DFT results

| compound | symmetry | method | formation energy [eV/atom] |
|---|---|---|---|
| Ca7(CN2)3F8 | R-3m | r2SCANh | -2.65 |